Simulation summary

When the etch step (*O)2TiF2 + HF(g) + H2O(g) → (*O)TiF3 + *OH + H2O(g) (HF breaking the Ti-O back bond, with H2O as the proton's relay; once the site has reacted with 1 HF; Ti in place of the reacting Si atom; the site also has a dative bond to *OH) on hydroxylated (101) face of α-cristobalite (SiO2) bearing 4.9 Q³ silanols per nm² (simulation box with 1.63 nm² in-plane area) is calculated with HSE06-D3(BJ)//r2SCAN+rVV10 with a ωB97M-V cluster correction (remark: not checked against measurements), the coadsorption energy E_coads of both reactant molecules (negative = bound) is -1.27 eV, the E(separated products) − E(separated reactants) is -0.38 eV, the E(adsorbed products) − E(separated reactants) is -0.84 eV and the desorption energy E_des of the volatile product is 0.46 eV. When the reaction N-Hf(C5H5)(NMe2)2* + NH3 + NH3 → N-Hf(C5H5)(NH2)(NMe2)* + HNMe2 + NH3 (co-reactant's ligand exchange; following N-H* + HfCp(NMe2)3 → N-Hf(C5H5)(NMe2)2* + HNMe2; the grafted Hf is bonded to one NH of the surface) on β-Si3N4(0001) substrate with reactive-site densities of 6.0 NH2/nm² and 6.0 NH/nm² (slab model with a 1.50 nm² lateral cell) is calculated with ωB97M-V//r2SCAN+rVV10 (remark: not checked against measurements), the coadsorption energy of the two molecules prior to reaction (negative when bound) is -0.78 eV, the energy of reaction between isolated reactants and isolated products is 0.11 eV, the reaction energy for the lowest-energy site found, between separated reactants and separated products is -0.13 eV, the reaction energy to the adsorbed product state, referenced to the separated reactants, before desorption is -0.38 eV and the energy change on desorption of both gaseous reaction products is 0.49 eV. We ran HSE06-D3(BJ)//r2SCAN+rVV10 with a ωB97M-V cluster correction on the etch step (*Si)(*SiH)2SiH + HF(g) + H2O(g) → (*Si)(*SiH)SiHF + *SiH2 + H2O(g) (HF breaking the Si-Si chain bond, with H2O as the proton's relay) on Si(110), with one H on each top Si atom (1.25 nm² cell) (remark: not checked against measurements) and found that its coadsorption energy E_coads of both reactant molecules (negative = bound) is -0.64 eV, its E(separated products) − E(separated reactants) is -0.31 eV, its E(adsorbed products) − E(separated reactants) is -0.48 eV and its desorption energy E_des of the volatile product is 0.17 eV. When the etch step (*Ge)GeF3 + HF(g) + H2O(g) → *GeH + GeF4(g) + H2O(g) (HF breaking the last Ge-Ge back bond, with H2O as the proton's relay; once the site has reacted with 2 HF) on H-Ge(100) surface (2×1, 1 H on each dimer atom) (simulation box with 1.28 nm² in-plane area) is calculated with RPBE//r2SCAN+rVV10 (remark: not checked against measurements), the coadsorption energy E_coads of both reactant molecules (negative = bound) is -0.40 eV. We ran HSE06-D3(BJ)//r2SCAN+rVV10 with a ωB97M-V cluster correction on the etch step (*Ge)2(*GeH)Si(OH) + HF(g) + HF(g) → (*Ge)2(*GeH)SiF + HF(g) + H2O(g) (HF replacing OH, with a second HF as the proton's relay) on Si0.5Ge0.5(100), with OH on each dimer's Si and H on its Ge, on alternate sides of the row (at the Si that starts bonded to O at 1.66, Ge at 2.39, Ge at 2.39 and Ge at 2.46 Å, whose 1.66 Å bond breaks, 1.22 nm² cell) (remark: not checked against measurements; one random arrangement of the alloy) and found that its coadsorption energy E_coads of both reactant molecules (negative = bound) is -1.07 eV, its E(separated products) − E(separated reactants) is -0.36 eV, its E(adsorbed products) − E(separated reactants) is -1.22 eV and its energy change on desorption of both gaseous product molecules is 0.85 eV. When the etch step *Hf + *OH + HCl(g) + H2O(g) → *Hf-Cl + H2O(g) + H2O(g) (HCl turning OH into H2O, with H2O as the proton's relay) on hydroxylated (-111)-oriented monoclinic HfO2 bearing 2.3 terminal hydroxyls and 2.3 bridging hydroxyls (OH) per nm² (periodic surface cell, 1.31 nm² in area) is calculated with HSE06-D3(BJ)//r2SCAN+rVV10 (remark: not checked against measurements), the coadsorption energy of the two molecules before reaction (negative = bound) is -1.43 eV, the E_rxn, isolated reactants to isolated products is -0.27 eV, the minimum ΔE_rxn over the sites sampled (separated reactants → separated products) is -0.59 eV and the reaction energy to the adsorbed products, referenced to the separated reactants, excluding desorption is -2.75 eV. When the etch step *TiF2 + *O + HF(g) + H2O(g) → *TiF2-F + *O-H + H2O(g) (HF splitting its H-F bond over TiF2 and O, with H2O as the proton's relay) on fluorinated anatase TiO2(101), with 5.2 terminal F and 5.2 bridging F per nm² (1.16 nm² cell) is calculated with HSE06-D3(BJ)//r2SCAN+rVV10 (remark: not checked against measurements), the coadsorption energy of the two molecules before reaction (negative = bound) is -0.67 eV and the E_rxn, isolated reactants to isolated products is 0.75 eV. We ran rev-vdW-DF2//r2SCAN+rVV10 on the etch step *GaCl2 + *N + HF(g) + H2O(g) → *GaCl2-F + *N-H + H2O(g) (HF splitting its H-F bond over GaCl2 and N, with H2O as the proton's relay) on GaN(0001), with three Cl for every four top Ga atoms (periodic surface cell, 1.05 nm² in area) (remark: not checked against measurements; other bonds change too; the polar slab has an unscreened field) and found that its coadsorption energy of the two molecules before reaction (negative = bound) is -1.25 eV.